Calculated properties

[PBEsol] Mg6SnO8 (space group Fm-3m) (remark: without LO-TO splitting): highest Γ-point phonon frequency = 608 cm⁻¹
[MACE-MPA-0 (machine-learned potential)] PtAgRu₆ (space group P2/m) (remark: without LO-TO splitting): highest Γ-point phonon frequency = 217 cm⁻¹
[PET-OMat-S (machine-learned potential)] SrCrS₂ (space group P4/nmm) (remark: without LO-TO splitting): highest Γ-point phonon frequency = 346 cm⁻¹
[PET-OMAD-S (machine-learned potential)] SnCd₃SeTe₃ (space group R3m) (remark: without LO-TO splitting): highest Γ-point phonon frequency = 166 cm⁻¹
[r²SCAN+D3(BJ)] C₁₈H₁₆N₂O₄ (space group P1̄), at 3 GPa (remark: without LO-TO splitting): highest Γ-point phonon frequency = 3244 cm⁻¹
[PBEsol] Sr₃FeNb₂O₉ (space group P3̄m1) (remark: without LO-TO splitting): highest Γ-point phonon frequency = 791 cm⁻¹
[PBEsol] GeSi₅ (space group P3̄m1), +2% uniaxial strain along [0001], other dimensions held (remark: without LO-TO splitting): highest Γ-point phonon frequency = 493 cm⁻¹
[PBEsol] Li₈Pb (space group I4/mmm) (remark: without LO-TO splitting): highest Γ-point phonon frequency = 327 cm⁻¹
[PET-OMat-S+D3(BJ) (machine-learned potential)] YAgSe₂ (space group P4̄2₁m) (remark: without LO-TO splitting): highest Γ-point phonon frequency = 201 cm⁻¹
[PBEsol] MnCo₂Pb (space group Fm3̄m) (remark: without LO-TO splitting): highest Γ-point phonon frequency = 228 cm⁻¹
[PET-OMat-S (machine-learned potential)] Al2PAs (space group P-3m1) (remark: without LO-TO splitting): highest Γ-point phonon frequency = 403 cm⁻¹
[PET-MAD-S 1.6 (machine-learned potential)] Ca₂NbN₃ (space group C2/c) (remark: without LO-TO splitting): highest Γ-point phonon frequency = 888 cm⁻¹
[HSE06] TaCo₃B₂ (space group P6/mmm) (remark: without LO-TO splitting): highest Γ-point phonon frequency = 743 cm⁻¹
[PET-OMat-S (machine-learned potential)] MnFe₂Al₃ (space group Cmmm) (remark: without LO-TO splitting): highest Γ-point phonon frequency = 390 cm⁻¹
[rVV10] MgPt₅Sn (space group P4/mmm) (remark: without LO-TO splitting): highest Γ-point phonon frequency = 253 cm⁻¹
[SevenNet-l3i5 (machine-learned potential)] Sr₂BiSbO₆ (space group C2/m) (remark: without LO-TO splitting): highest Γ-point phonon frequency = 658 cm⁻¹
[Stillinger-Weber (force field)] ordered Hg₀.₅Cd₀.₅Se₀.₅Te₀.₅ (space group P3m1) (remark: without LO-TO splitting): highest Γ-point phonon frequency = 239 cm⁻¹
[PET-MAD-S 1.6 (machine-learned potential)] MgHg₂Zn₃Se₆ (space group Pmm2) (remark: without LO-TO splitting): highest Γ-point phonon frequency = 324 cm⁻¹
[PBEsol] MnAuLi (space group I4mm) (remark: without LO-TO splitting): highest Γ-point phonon frequency = 425 cm⁻¹
[MACE-MPA-0 (machine-learned potential)] Sr₂AuO₂I (space group R3̄m) (remark: without LO-TO splitting): highest Γ-point phonon frequency = 507 cm⁻¹
[PBEsol] ScSbSe₃, free-standing 2D crystal, -0.8% biaxial strain in its plane (remark: without LO-TO splitting): highest Γ-point phonon frequency = 281 cm⁻¹
[PET-OMat-S (machine-learned potential)] Nb₂CrMn₃Co₆ (space group C2/m) (remark: without LO-TO splitting): highest Γ-point phonon frequency = 273 cm⁻¹
[rVV10] C₁₈H₁₀Cl₂O₂Se₂ (space group P2₁/c) (remark: without LO-TO splitting): highest Γ-point phonon frequency = 3119 cm⁻¹
[GFN1-xTB (tight binding)] Al4NP2As (space group P3m1) (remark: without LO-TO splitting): highest Γ-point phonon frequency = 530 cm⁻¹
[SevenNet-0 (machine-learned potential)] SrCuH₄ (space group I4/mcm) (remark: without LO-TO splitting): highest Γ-point phonon frequency = 1561 cm⁻¹
[MACE-MPA-0 (machine-learned potential)] YScTa₂O₈ (space group I4̄) (remark: without LO-TO splitting): highest Γ-point phonon frequency = 781 cm⁻¹
[MACE-MPA-0 (machine-learned potential)] ordered Cd₀.₂₅Hg₀.₂₅Zn₀.₅Te₀.₅Se₀.₅ (space group P1) (remark: without LO-TO splitting): highest Γ-point phonon frequency = 188 cm⁻¹
[SevenNet-l3i5 (machine-learned potential)] W₃GeSi₅ (space group I4mm) (remark: without LO-TO splitting): highest Γ-point phonon frequency = 484 cm⁻¹
[LDA] C2H6Zn (space group P21/c), at 8 GPa (remark: without LO-TO splitting): highest Γ-point phonon frequency = 3075 cm⁻¹
[HSE06] V₃W₂Al (space group P4/mmm) (remark: without LO-TO splitting): highest Γ-point phonon frequency = 354 cm⁻¹
[EAM (force field)] Co2Pt2PdNi (space group P4mm) (remark: without LO-TO splitting): highest Γ-point phonon frequency = 250 cm⁻¹
[PBEsol] SrGeBr₆ (space group R3̄m) (remark: without LO-TO splitting): highest Γ-point phonon frequency = 220 cm⁻¹